DFT results

Si(001)-2×1 with all other surface sites capped by H, band of the rock of BH2 bonded to Ge and Si (mixed with the twist of BH2 bonded to Ge and Si; one mode per cell) at the reacting site after the step B2H6(g) → BH3* + BH3(g) (at the two atoms of one dimer (bare Si and bare Ge)), 2.4 nm² surface cell; DFT-PBEsol (remark: not checked against measurements; the product may have lower forms; rough, from few k-points); total in-plane IR intensity per cell (both components added): 180 km/mol